Calculated properties

| Compound | System | Method | Remark | Ionisation energy (from the bulk band edge, face with the higher vacuum level) [eV] | Ionisation energy (from the bulk band edge, face with the lower vacuum level) [eV] |
|---|---|---|---|---|---|
| a free-standing (101) film of 3 cation layers cut from tetragonal (P42/nmc) Hf0.5Zr0.5O2 | indexed on a 3.6 × 3.6 × 5.2 Å cell, Hf and Zr in alternate planes, bare | one-shot HSE06 on r2SCAN+rVV10 orbitals and geometries | this method missed its lab check; it may have no barrier to the lower form; only metastable; the k-mesh can miss a band edge | 8.38 | 8.34 |